First-principles data

r2SCAN meta-GGA run on Pr3BiO4Br4 (P4mm) finished: enthalpy of formation = -2.7 eV atom⁻¹
r²SCAN+rVV10 run on In15VSb8P8 (C2, No. 5) finished: net spin moment = 0.0 μ_B/atom
r2SCAN meta-GGA run on AlCo2Fe2 (R-3m, No. 166), (01-15) surface plane (remark: on (01−15), next to Co and Fe) finished: r2SCAN energy of H2O fragments coadsorbed on neighboring sites = -1.56 eV
r2SCAN meta-GGA run on Cu2SeCl (I-42d, No. 122) (remark: with most of the surface rearranged) finished: area fraction of {001} facets in the Wulff shape = 0.0 %
r²SCAN, against HSE06's band edges run on zirconium(IV) oxide (Pca21, No. 29), Cr at the Zr position finished: EC − ED = 3.97 eV, acceptor energy level EA measured from the top of the valence band = 2.08 eV, distance of the deepest charge transition level from the closer band edge = 2.08 eV
RPBE run on MnMoZr (Imma, No. 74), (103) surface plane finished: N adsorption energy (RPBE) = -1.81 eV
r2SCAN meta-GGA run on W3V8Ti (P3m1, No. 156) finished: density ρ = 9.82 g cm⁻³, ΔE vs. competing phases = 7 meV atom⁻¹, cohesion energy = 5.54 eV atom⁻¹, N(EF) = 0.53 per eV per atom
DFT (PBEsol) run on GaNiHf4 (P4/mcc, No. 124), (102) surface plane, NSP calculation finished: surface energy = 2.1 J/m²
HSE06 with spin-orbit coupling where it matters, at 300 K run on UY6O12 (R-3, No. 148) finished: electron density-of-states effective mass (HSE06) = 20.34 m0
r2SCAN meta-GGA run on CuHf4Si4 (C2/m, No. 12) finished: enthalpy of formation = -0.8 eV atom⁻¹
r2SCAN meta-GGA run on SrZrP2 (R-3m), neutral Sr vacancy, Sr-rich finished: energy of formation = 4.6 eV
DD-r²SCANH with spin-orbit coupling run on Ga2CuAgO4 (P-6m2, No. 187) finished: Eg^dir − Eg (DD-r2SCANH) = 1.29 eV